First-principles data

indium gallium oxide (amorphous, 3 In per 1 Ga), In atom (bonded to 5 O and 1 H; to 6 O without the defect; 2.16 Å from the defect) at an O vacancy holding one H (charge +1; as H on metal; the missing O was bonded to 4 In; nearest metals In at 2.0 Å, In at 2.4 Å, In at 2.5 Å, In at 2.6 Å and In at 3.2 Å); LAK on r2SCAN geometries (remark: such values missed their lab check, which had only other elements; a learned potential made the glass); ¹¹⁵In C_Q: 169 MHz
diamond cubic Si (space group Fd-3m), Cu on Si's site, charge 0, spin 1/2, about Cs symmetry, nucleus: Si with 1 Cu at 2.28 Å and 3 Si at 2.32 to 2.37 Å, 3.8 Å from the atom with the most spin; r2SCAN on HSE06 geometries (remark: not the lowest state that a search found; not HSE06's ground state; may be spin-contaminated; sensitive to the k-mesh; rough, as it's sensitive to the k-mesh; the isotropic part lacks core polarization); isotropic hyperfine interaction with the ²⁹Si nucleus: -40.3 MHz; anisotropic ²⁹Si hyperfine constant b (A∥ = a + 2b): -9.20 MHz